[HISS] H interstitial in an amorphous Ga-Zn mixed oxide (Ga:Zn = 1:2 by moles of metal), sample #6 (156 atoms), Fermi level at the CBM, relative to ½H₂ (remark: a learned potential made the glass; not checked against measurements; includes a lasting rearrangement of the glass): formation energy at the most stable site (charge -1, as a hydroxyl beside two trapped electrons) = -0.16 eV
[HSE06 (relaxed in HSE06)] H interstitial in an amorphous Sn-Zn mixed oxide (Sn:Zn = 1:2 by moles of metal), sample #4 (154 atoms), Fermi level at the CBM, relative to ½H₂ (remark: a learned potential made the glass; not checked against measurements; includes a lasting rearrangement of the glass): formation energy at the most stable site (charge -1, as a hydroxyl beside two trapped electrons) = 0.14 eV
[HSE] H_i in a-In-Sn-Zn-O (In:Sn:Zn = 4:1:1), sample #2 (150 atoms), Fermi level at the CBM, relative to ½H₂ (remark: a learned potential made the glass; not checked against measurements; includes a lasting rearrangement of the glass): formation energy at the most stable site (charge -1, as a hydroxyl beside two trapped electrons) = 0.59 eV
[r²SCAN] H interstitial in an amorphous In-Ti mixed oxide (In:Ti = 5:1 by moles of metal), sample #1 (155 atoms), Fermi level at the CBM, relative to ½H₂ (remark: a learned potential made the glass; not checked against measurements): formation energy at the most stable site (charge +1) = -1.37 eV, formation energy at the most stable site (charge -1, counting only the hydride at -1) = 0.63 eV
[HISS] H interstitial in an amorphous In-Ga mixed oxide (In:Ga = 1:1 by moles of metal), sample #1 (180 atoms), Fermi level at the CBM, relative to ½H₂ (remark: a learned potential made the glass; not checked against measurements; includes a lasting rearrangement of the glass): formation energy at the most stable site (charge -1, as a hydroxyl beside two trapped electrons) = -0.04 eV
[HSE06 (relaxed in HSE06)] H_i in a-In-Ga-Sn-O (In:Ga:Sn = 4:1:1), sample #4 (155 atoms), Fermi level at the CBM, relative to ½H₂ (remark: a learned potential made the glass; not checked against measurements; includes a lasting rearrangement of the glass): formation energy at the most stable site (charge -1, as a hydroxyl beside two trapped electrons) = 0.48 eV
[HISS] interstitial H in amorphous In-Ga-Zn oxide (In:Ga:Zn = 2:1:1), 171-atom sample no. 5, Fermi level at the conduction band minimum, against ½H2 (remark: a learned potential made the glass; not checked against measurements): formation energy at the most stable site (charge -1, counting only the hydride at -1) = 0.26 eV
[DD-PBE0] H interstitial in an amorphous In-Zn mixed oxide (In:Zn = 1:2 by moles of metal), sample #5 (156 atoms), Fermi level at the CBM, relative to ½H₂ (remark: a learned potential made the glass; not checked against measurements; includes a lasting rearrangement of the glass): formation energy at the most stable site (charge -1, as a hydroxyl beside two trapped electrons) = -0.03 eV
[HSE06 (relaxed in HSE06)] H interstitial in an amorphous In-W mixed oxide (In:W = 5:1 by moles of metal), sample mean, E_F at the conduction-band edge, referenced to ½H₂ (remark: a learned potential made the glass; not checked against measurements; single trapped electrons weren't searched, and may be lower in hybrids): formation energy at the most stable site (charge +1) = -0.89 eV, formation energy at the most stable site (charge -1, counting only the hydride at -1) = 0.39 eV
[HSE06 (relaxed in HSE06)] interstitial H in amorphous Ga2O3, 180-atom sample no. 8, Fermi level at the conduction band minimum, against ½H2 (remark: a learned potential made the glass; not checked against measurements): formation energy at the most stable site (charge -1, as a hydroxyl beside two trapped electrons) = 0.27 eV
[r²SCAN] H interstitial in an amorphous In-Sn mixed oxide (In:Sn = 9:1 by moles of metal), sample #3 (153 atoms), Fermi level at the CBM, relative to ½H₂ (remark: a learned potential made the glass; not checked against measurements): formation energy at the most stable site (charge +1) = -1.64 eV, formation energy at the most stable site (charge -1, counting only the hydride at -1) = 1.31 eV
[r²SCAN] H interstitial in an amorphous In-Si mixed oxide (In:Si = 14:1 by moles of metal), sample #4 (152 atoms), Fermi level at the CBM, relative to ½H₂ (remark: a learned potential made the glass; not checked against measurements; the trap may ionise in a larger cell; includes a lasting rearrangement of the glass): formation energy at the most stable site (charge -1, as a hydroxyl beside two trapped electrons) = 0.61 eV
[HSE] interstitial H in amorphous In-Si oxide (In:Si = 5:1), mean over samples, Fermi level at the conduction band minimum, against ½H2 (remark: a learned potential made the glass; not checked against measurements): formation energy at the most stable site (charge +1) = -1.34 eV, formation energy at the most stable site (charge -1, counting only the hydride at -1) = 0.68 eV
[r²SCAN] H_i in a-In-Ga-Mg-O (In:Ga:Mg = 1:1:1), sample #3 (154 atoms), Fermi level at the CBM, relative to ½H₂ (remark: a learned potential made the glass; not checked against measurements; includes a lasting rearrangement of the glass): formation energy at the most stable site (charge -1, as a hydroxyl beside two trapped electrons) = -0.04 eV
[HSE06 (relaxed in HSE06)] H_i in a-In-Si-Zn-O (In:Si:Zn = 3:1:2), sample #3 (145 atoms), Fermi level at the CBM, relative to ½H₂ (remark: a learned potential made the glass; not checked against measurements): formation energy at the most stable site (charge +1) = -0.86 eV, formation energy at the most stable site (charge -1, counting only the hydride at -1) = 0.17 eV, formation energy at the most stable site (charge -1, as a hydroxyl beside two trapped electrons) = -0.35 eV
[HISS] H_i in a-In-Ga-Zn-O (In:Ga:Zn = 3:1:1), sample #4 (168 atoms), Fermi level at the CBM, relative to ½H₂ (remark: a learned potential made the glass; not checked against measurements; includes a lasting rearrangement of the glass): formation energy at the most stable site (charge -1, as a hydroxyl beside two trapped electrons) = 0.14 eV
[DD-PBE0] interstitial hydrogen in amorphous SnO₂, sample #1 (156 atoms), Fermi level at the CBM, relative to ½H₂ (remark: a learned potential made the glass; not checked against measurements): formation energy at the most stable site (charge +1) = -1.49 eV, formation energy at the most stable site (charge -1, counting only the hydride at -1) = 0.39 eV
[r²SCAN] H in an interstitial position in amorphous In-Ga-Sn-Zn oxide (In:Ga:Sn:Zn = 2:1:1:2), sample #6 (145 atoms), Fermi level at the CBM, relative to ½H₂ (remark: a learned potential made the glass; not checked against measurements; the trap may ionise in a larger cell; includes a lasting rearrangement of the glass): formation energy at the most stable site (charge -1, as a hydroxyl beside two trapped electrons) = 0.50 eV